DFT results

LDA gives the (10-10) facet of Al5Si (P-62m) (thickness t = 8.4 Å) a density of states within about 0.2 eV of the Fermi level of 0.431 states/eV per atom.
HISS predicts that the (100) facet of Nb5W2 (I4/mmm) (thickness t = 6.4 Å) has a calculated band gap of 0.0 eV.